LiZnPS4 in I-4; BLYP; electron band mass: 1.29 m_e